DFT results

rev-vdW-DF2 gives the MoHCl₃/Mo(110) adsorption system (remark: some starts fell apart, so it may be short-lived) a shortest bond from adsorbate Mo to surface Mo of 2.39 Å, a shortest bond from adsorbate Cl to surface Mo of 2.50 Å, a shortest bond from adsorbate H to surface Mo of 1.89 Å, a longest Mo-Cl bond length within the adsorbate of 2.80 Å and a Mo-H bond length within the adsorbate of 1.86 Å.
rev-vdW-DF2 predicts that Mo(CH3C(CH2)(CH3)N) adsorbed on Si-terminated Mo3Si(110) has a shortest bond from adsorbate Mo to surface Mo of 2.49 Å, a shortest bond from adsorbate Mo to surface Si of 2.51 Å, a shortest bond from adsorbate C to surface Si of 1.99 Å, a shortest bond from adsorbate C to surface Mo of 2.57 Å, a shortest bond from adsorbate H to surface Mo of 2.06 Å and a shortest bond from adsorbate N to surface Si of 1.82 Å.
rev-vdW-DF2 gives MoHCp2 adsorbed on Mo/N-terminated β-Mo2N(001) a shortest bond from adsorbate Mo to surface Mo of 2.76 Å, a shortest bond from adsorbate C to surface Mo of 2.21 Å, a shortest bond from adsorbate H to surface Mo of 1.89 Å, a longest C-C bond length within the adsorbate of 1.51 Å, a longest Mo-C bond length within the adsorbate of 2.52 Å and a longest Mo-H bond length within the adsorbate of 2.07 Å.